{"formula": "trigonal ordered GaP₀.₇₅Sb₀.₂₅", "sg": "P3m1, trigonal", "case": "neutral P self-interstitial, 32-atom cell, from the pure elements", "xc": "DFT (PBEsol)", "remark": "doubtful", "E_f [eV]": 1.91}
{"formula": "trigonal Y₂H₂BrI₃", "sg": "P3m1, trigonal", "case": "neutral I vacancy (site 1 of 3), 32-atom cell, from the pure elements", "xc": "PET-OMat-S (machine-learned potential)", "remark": "doubtful: it includes the strain energy of another functional's geometry", "E_f [eV]": 2.71}
{"formula": "MgCdZnSe3", "sg": "Cm", "case": "neutral Se vacancy (next to 1 Cd, 1 Mg and 2 Zn), 36-atom cell, from the pure elements", "xc": "r2SCAN meta-GGA", "E_f [eV]": 3.56}
{"formula": "triclinic In₇P₄Sb₃", "sg": "P1, triclinic", "case": "neutral P vacancy (site 4 of 4), 28-atom cell, from the pure elements", "xc": "HSE06 hybrid DFT", "remark": "doubtful: it includes the strain energy of another functional's geometry", "E_f [eV]": 2.69}
{"formula": "trigonal LaPbSbO₆", "sg": "P312, trigonal", "case": "neutral Cu interstitial, 27-atom cell, from the pure elements", "xc": "r²SCAN+rVV10", "remark": "doubtful: it includes the strain energy of another functional's geometry", "E_f [eV]": 1.56}
{"formula": "orthorhombic B₃N₂P", "sg": "C222, orthorhombic", "case": "neutral N vacancy (site 3 of 3), 24-atom cell, from the pure elements", "xc": "SCAN+rVV10", "remark": "doubtful: it includes the strain energy of another functional's geometry", "E_f [eV]": 4.74}
{"formula": "rhombohedral PdAu₂Zn₂", "sg": "R3̄m, rhombohedral", "case": "neutral Pd vacancy, 35-atom cell, from the pure elements", "xc": "SevenNet-l3i5 (machine-learned potential)", "E_f [eV]": 1.01}
{"formula": "trigonal ordered In₀.₆₂₅Ga₀.₃₇₅As", "sg": "P3m1, trigonal", "case": "neutral antisite Ga on the In sublattice (site 3 of 3), 32-atom cell, from the pure elements", "xc": "DFT (PBEsol)", "E_f [eV]": -0.18}
{"formula": "rhombohedral Pd₂Te₃", "sg": "R3̄m, rhombohedral", "case": "neutral Te vacancy (6-fold site), 35-atom cell, Pd-rich", "xc": "r2SCAN meta-GGA", "E_f [eV]": 0.99}
{"formula": "tetragonal ordered Sc₀.₆₂₅Al₀.₃₇₅N", "sg": "P4mm, tetragonal", "case": "neutral Al vacancy (site 2 of 2), 32-atom cell, from the pure elements", "xc": "DFT (PBEsol)", "remark": "doubtful", "E_f [eV]": 7.47}
{"formula": "tetragonal La₂Pd₄Zn₃In", "sg": "P4̄m2, tetragonal", "case": "neutral antisite La on the Pd sublattice (site 2 of 3), 30-atom cell, from the pure elements", "xc": "PET-OMAD-S (machine-learned potential)", "remark": "doubtful: it relaxed to a cell whose proportions differ from the given one's by over 8%", "E_f [eV]": 1.11}
{"formula": "LaPtNiAl", "sg": "R3m", "case": "neutral Ni-on-Pt antisite, 32-atom cell, from the pure elements", "xc": "MACE-MPA-0 (machine-learned potential)", "E_f [eV]": 1.27}
{"formula": "tetragonal BaIr₂GaSn", "sg": "P4/nmm, tetragonal", "case": "neutral Ga vacancy, 30-atom cell, from the pure elements", "xc": "PET-MAD-S 1.6 (machine-learned potential)", "E_f [eV]": 2.57}
{"formula": "monoclinic HfGe₂Si₃N₈", "sg": "C2/m, monoclinic", "case": "neutral antisite Ge on the Si sublattice (4-fold site), 56-atom cell, from the pure elements", "xc": "optB88-vdW", "remark": "doubtful: it includes the strain energy of another functional's geometry", "E_f [eV]": 2.14}
{"formula": "triclinic CrRh₂Se₄", "sg": "P1̄, triclinic", "case": "neutral Se vacancy (4-fold site), 28-atom cell, from the pure elements", "xc": "r2SCAN meta-GGA", "E_f [eV]": 2.34}
{"formula": "tetragonal ScCu₂Si₂", "sg": "I4/mmm, tetragonal", "case": "neutral Si vacancy, 25-atom cell, from the pure elements", "xc": "PET-OMat-S (machine-learned potential)", "E_f [eV]": 1.66}
{"formula": "cubic RuPdAs", "sg": "F4̄3m, cubic", "case": "neutral As self-interstitial, 48-atom cell, from the pure elements", "xc": "r²SCAN+D3(BJ)-ATM", "E_f [eV]": 1.51}
{"formula": "trigonal HfNbPtS₆", "sg": "P3m1, trigonal", "case": "neutral antisite Pt on the S sublattice (site 6 of 6), 36-atom cell, from the pure elements", "xc": "rMS-RPBEl", "remark": "doubtful: it includes the strain energy of another functional's geometry", "E_f [eV]": 2.10}
{"formula": "rhombohedral CaGa₂As₂O₇", "sg": "R32, rhombohedral", "case": "neutral O vacancy (2-fold site), 36-atom cell, from the pure elements", "xc": "HSE06 hybrid DFT", "E_f [eV]": 3.32}
{"formula": "tetragonal TiPtNiZn", "sg": "I4̄m2, tetragonal", "case": "neutral Pt vacancy, 32-atom cell, from the pure elements", "xc": "PET-MAD-S 1.6 (machine-learned potential)", "E_f [eV]": 3.08}
{"formula": "Rb4MnBr6", "sg": "R-3c", "case": "neutral Rb vacancy (6-fold site), 44-atom cell, from the pure elements", "xc": "r2SCAN meta-GGA", "E_f [eV]": 4.17}
{"formula": "W₂SnS₄Se₂", "case": "neutral antisite Sn on the Se sublattice (8-fold site) in a sheet, 27-atom cell, from the pure elements", "xc": "DFT-LDA", "remark": "doubtful: it includes the strain energy of another functional's geometry", "E_f [eV]": 1.95}
{"formula": "orthorhombic NbWMo₂Se₈", "sg": "Imm2, orthorhombic", "case": "neutral antisite Mo on the Se sublattice (site 4 of 4), 24-atom cell, from the pure elements", "xc": "rVV10", "E_f [eV]": 3.58}
{"formula": "trigonal Sc₃SnCN", "sg": "P3̄m1, trigonal", "case": "neutral Sc vacancy (next to 6 N), 36-atom cell, from the pure elements", "xc": "vdW-DF-C09", "remark": "doubtful: it includes the strain energy of another functional's geometry", "E_f [eV]": 4.87}
{"formula": "monoclinic ordered In₀.₁₂₅Al₀.₈₇₅P₀.₇₅As₀.₂₅", "sg": "Cm, monoclinic", "case": "neutral antisite As on the Al sublattice (site 4 of 7), 32-atom cell, from the pure elements", "xc": "DFT (PBEsol)", "E_f [eV]": 2.44}
{"formula": "tetragonal ordered Ta₀.₁₂₅Nb₀.₈₇₅", "sg": "I4/mmm, tetragonal", "case": "neutral N interstitial, 32-atom cell, Ta-rich", "xc": "r²SCAN+rVV10+SOC", "E_f [eV]": -2.82}
{"formula": "triclinic ordered PbS₀.₇₅Se₀.₂₅", "sg": "P1̄, triclinic", "case": "neutral Se vacancy, 32-atom cell, from the pure elements", "xc": "MACE-MPA-0 (machine-learned potential)", "E_f [eV]": 1.97}
{"formula": "ordered BiOBr₀.₅I₀.₅", "case": "neutral antisite Bi on the I sublattice in a sheet, 24-atom cell, from the pure elements", "xc": "r²SCAN+D4", "E_f [eV]": 3.38}
{"formula": "In2SeS", "sg": "P-3m1", "case": "neutral In-on-S antisite, 32-atom cell, from the pure elements", "xc": "rev-vdW-DF2", "E_f [eV]": 2.82}
{"formula": "orthorhombic TaMoS₂Se₂", "sg": "Pmc2₁, orthorhombic", "case": "neutral antisite Ta on the Mo sublattice, 24-atom cell, from the pure elements", "xc": "r²SCAN+SOC", "remark": "doubtful: it includes the strain energy of another functional's geometry", "E_f [eV]": -0.57}
{"formula": "tetragonal ordered GaP₀.₂₅As₀.₅Sb₀.₂₅", "sg": "P4̄m2, tetragonal", "case": "neutral Ga vacancy (next to 2 As and 2 Sb), 32-atom cell, from the pure elements", "xc": "WC", "remark": "doubtful: it includes the strain energy of another functional's geometry", "E_f [eV]": 1.91}
{"formula": "InAl3As3Sb", "sg": "C2", "case": "neutral As vacancy (next to 2 Al and 2 In), 48-atom cell, from the pure elements", "xc": "rev-vdW-DF2", "remark": "doubtful: it includes the strain energy of another functional's geometry", "E_f [eV]": 2.49}